{"formula": "tetragonal Al2GeSe", "sg": "I-42d, No. 122", "case": "(101) slab, top layer a half layer of Al, then Se", "xc": "r²SCAN", "outer atoms move out from slab middle (Al) [Å]": -0.69}